[r2SCAN] Y-Ir-Al compound Y₂Ir₂Al (Immm): electric field gradient (EFG) Vzz at iridium nuclei = -39.0 ×10²¹ V/m², Ir quadrupolar asymmetry parameter ηQ = 0.65, Ir quadrupolar coupling magnitude = 770 MHz, max. NQR freq. (Ir) = 412 MHz
[r2SCAN+rVV10] K₆OBr₃ (R3̄c): O quadrupolar coupling magnitude = 0.114 MHz, max. NQR freq. (O) = 0.034 MHz, electric field gradient (EFG) Vzz at bromine nuclei = -0.85 ×10²¹ V/m², Br quadrupolar asymmetry parameter ηQ = 0.53, Br quadrupolar coupling magnitude = 6.36 MHz, max. NQR freq. (Br) = 3.33 MHz
[r2SCAN] a-O₆₆.₆₇Hf₃₃.₃₃, Ag interstitial defect, average over sites (remark: the same calculation in HSE06 failed its lab check; a learned potential made the glass): (2+/3+) defect level above the top of the valence band = 0.74 eV, (+/3+) defect level above the top of the valence band = 0.50 eV
[r2SCAN with HSE06 band edges] CrVO4-type InPO₄ (Cmcm), Zr substitutional on In, under the most favorable growth conditions for the defect (remark: further charges may be stable): formation energy for EF in the middle of the band gap = -0.25 eV
[r2SCAN] TiMnCo₂Pt₂Al₂ (P4̄m2): electric field gradient (EFG) Vzz at platinum nuclei = 5.21 ×10²¹ V/m², Pt quadrupolar asymmetry parameter ηQ = 0.15
[r2SCAN+rVV10 with HSE06 band edges] F-43m InAs(110) on Pm-3m CsPbCl3(100) (remark: this method missed its lab check): Ec(film) - Ec(substrate) = -0.52 eV
[r2SCAN + SOC] Ti₂FePdPt₂Al₂ (P4̄m2): Fe orbital moment for magnetization along the c axis = 0.017 μ_B, μ_orb of Fe (spins ∥ a) = 0.018 μ_B
[r2SCAN with HSE06 band edges] hexagonal La2O3 (P-3m1), Ca on La's site, in the growth that favours it most (remark: further charges may be stable): formation energy for EF in the middle of the band gap = -0.22 eV
[r2SCAN shifted to the HSE06 gap] silver titanium tungsten oxide AgTiWO₆ (C2/c): coefficient of direct absorption for 589 nm light = 57 per μm
[r2SCAN] NaGe₃P₃ (Pmc2₁): one-dimensional rms displacement of Na atoms at 298 K = 0.157 Å, one-dimensional rms displacement of Ge atoms at 298 K = 0.101 Å, one-dimensional rms displacement of P atoms at 298 K = 0.100 Å
[r2SCAN] strontium zinc iridium oxide Sr₃ZnIrO₆ (C2/c): Ir quadrupolar coupling magnitude = 437 MHz, max. NQR freq. (Ir) = 229 MHz
[r2SCAN + SOC] Rh-Pd-Au compound RhPd₆Au (P4/mmm): magnetocrystalline anisotropy coefficient = 1.17 MJ/m³, magnetocrystalline anisotropy energy = 0.89 meV per magnetic atom, anisotropy field = 8.0 T, magnetic hardness parameter √(K/(μ₀M_s²)) = 3.28, theoretical (BH)_max = 27 kJ/m³
[r2SCAN+rVV10] strontium iridium germanide SrIrGe (P4/nmm): total density of states (TDOS) at EF = 0.40 per eV per atom, bare Sommerfeld coefficient = 2.82 mJ/(mol K²)
[r2SCAN] Sc-Ir-Cu compound Sc₄IrCu₃ (R3̄m): electric field gradient (EFG) Vzz at iridium nuclei = 0.38 ×10²¹ V/m², Ir quadrupolar asymmetry parameter ηQ = 0.00, Ir quadrupolar coupling magnitude = 7.49 MHz, max. NQR freq. (Ir) = 3.74 MHz
[r2SCAN + SOC] manganese cobalt phosphide MnCoP (Pnma): magnetocrystalline anisotropy coefficient = 0.17 MJ/m³, magnetocrystalline anisotropy energy = 0.035 meV per magnetic atom, anisotropy field = 0.39 T, magnetic hardness parameter √(K/(μ₀M_s²)) = 0.42, theoretical (BH)_max = 212 kJ/m³
[r2SCAN] Gd3Mg3Hg2Zn (P-62m): electric field gradient (EFG) Vzz at mercury nuclei = 15.0 ×10²¹ V/m², Hg quadrupolar asymmetry parameter ηQ = 0.26, Hg quadrupolar coupling magnitude = 141 MHz, max. NQR freq. (Hg) = 71.1 MHz
[HSE06] rhombohedral perovskite LaAlO₃, H-vacancy pair (Hᵢ–Va_Al) (remark: a level of v_Al–H_i may be missing): metastable (2-/-) defect level above the top of the valence band = 0.86 eV, metastable (2-/-) defect level below the bottom of the conduction band = 4.60 eV
[r2SCAN + SOC] Fe-Pt-Ga compound Fe₂PtGa (P4/mmm): Fe orbital moment for magnetization along the c axis = 0.058 μ_B, Pt orbital moment for magnetization along the c axis = 0.021 μ_B, μ_orb of Fe (spins ∥ [110]) = 0.066 μ_B
[r2SCAN + SOC] iron phosphide Fe₁₂P₅ (R32): magnetocrystalline anisotropy coefficient = -0.77 MJ/m³, magnetocrystalline anisotropy energy = -0.083 meV per magnetic atom
[r2SCAN + SOC] Mn-Rh-In compound MnRh₃In₂ (P3̄m1): Mn orbital moment for magnetization along the c axis = 0.019 μ_B, μ_orb of Mn (spins ∥ a) = 0.018 μ_B
[HSE06 + SOC] 2H-WSe₂: intrinsic carrier concentration at 600 K = 1.4e+14 cm^-3
[r2SCAN+U] NiGeO₃ (Pmma): average spin moment per Ni atom including induced moments = 2 μ_B
[r2SCAN] AuGeSi (Amm2), 197Au Mössbauer spectroscopy: electric quadrupole splitting at the gold nucleus = 5.40 mm/s, electric field gradient (EFG) Vzz at gold nuclei = 45.2 ×10²¹ V/m², Au quadrupolar asymmetry parameter ηQ = 0.90
[r2SCAN] Pd-Au-Zn compound PdAu₄Zn₃ (I4/mmm): Au quadrupolar coupling magnitude = 108 MHz, max. NQR freq. (Au) = 54.2 MHz